Formula; Symmetry; Method; Result
MgSiTe5; I-4; DD-RSH-CAM with spin-orbit coupling; calculated band gap 1.62 eV
Li2CdSb; Fm-3m; DFT-r2SCAN; "width of the clear window above the lowest plasmon 0.00 eV; width of the hyperbolic range of photon energy 0.00 eV; chroma C* 10; lightness L* 79; redness a* -8; yellowness b* -6"
monoclinic Ba1 O5 Te2; P2/c, No. 13; DFT-r2SCAN; "density 5.52 g/cm³; energy above competing phases 53 meV/atom; cohesive energy 4.28 eV/atom"
K4BaP2; R-3m; DFT-r2SCAN; volume 33.1 Å³ per atom
monoclinic K2 O2 S1 Ti1; C2/c, No. 15; DFT-HSE06; net magnetic moment 0.00 μB per atom
2H-LiNbS2; P63/mmc; DFT-r2SCAN; "density 4.29 g/cm³; energy above competing phases -61 meV/atom; cohesive energy 4.98 eV/atom"
monoclinic Al1 Br1 I2; C2/m, No. 12; r2SCAN+rVV10; calculated band gap 3.52 eV
tetragonal Nd2 Sb1 Te3; P42/nmc, No. 137; r2SCAN+rVV10; "spin polarisation of the current, negative for the minority spin 0.0 %; root-mean-square Fermi velocity 13.86 10⁵ m/s; lowest plasma frequency of any direction 0.48 eV; resistivity times mean free path 30.3 10⁻¹⁶ Ω m²; resistivity times mean free path, along the best axis 20.3 10⁻¹⁶ Ω m²; highest plasma frequency of any direction 5.84 eV"